DFT results

## Nb4Ta3TiSi4 in C2/m, no. 12
PET-OMat-S (machine-learned potential) results
heat of formation: -0.5 eV/atom

## CaSr3S4 in P4/mmm, no. 123
LDA results
heat of formation: -2.3 eV/atom